First-principles data

| compound | symmetry | case | method | result |
|---|---|---|---|---|
| AcTh2PS4 | P21/c, no. 14 | - | r2SCAN+rVV10 | density 7.27 g/cm³; energy above competing phases 25 meV/atom; cohesive energy 6.31 eV/atom |
| Ru2B3 | P63/mmc, no. 194 | - | DFT-r2SCAN | shear modulus 190 GPa; Young's modulus 475 GPa |
| Li2HfP2 | P-3m1, no. 164 | - | DFT-r2SCAN | volume 16.8 Å³ per atom |
| Co3MnSe8 | R-3, no. 148 | - | DFT-r2SCAN | largest atomic moment 4.25 μB; magnetisation 0.43 T; size of the spin polarisation at Fermi level 100 %; lead of parallel spins over the best other order 82 meV per magnetic atom |
| LiLuOF2 | Pca21, no. 29 | - | DFT-HSE06 | calculated band gap 6.69 eV |
| LiAgTe | F-43m | - | DFT-HSE06 | calculated band gap 1.65 eV |
| Ag5Zn2Fe3O10 | C2/m | - | DFT-r2SCAN | density 6.84 g/cm³; energy above competing phases -12 meV/atom; cohesive energy 4.03 eV/atom; states at Fermi level 0.12 per eV per atom |
| cubic rubidium hexafluorotitanate | - | - | DFT-r2SCAN | calculated least direct gap 5.66 eV |
| tetragonal zirconium oxysulfide | P4/nmm, no. 129 | - | DFT-r2SCAN | formation energy -2.77 eV per atom |
| CoIBr | I212121, no. 24 | transition: Néel | r2SCAN+U fit to orders, Monte Carlo | Néel temperature by the fit to orders 65 K |
| LiMnVO4 | Cmcm | element: Mn | PBEsol+U+V | mean U by linear response 7.04 eV; mean V to the ligands by linear response 1.03 eV; d share of the valence-band top by PBEsol+U+V 28 % |
| Lu3RuAl5 | P-62m, no. 189 | - | DFT-r2SCAN | volume 19.3 Å³ per atom |
| PbS2O7 (lead pyrosulfate) | P-1, no. 2 | - | r2SCAN+rVV10 | volume 13.7 Å³ per atom |
| BiMnTe2I | C2/m, no. 12 | - | r2SCAN+rVV10 | net magnetic moment 0.00 μB per atom |
| GaNbBr6 | R-3, no. 148 | - | r2SCAN+rVV10 | volume 29.7 Å³ per atom |
| LiCo2H2 | P-3m1 | - | DFT-PBEsol | density 5.88 g/cm³; states at Fermi level 0.68 per eV per atom |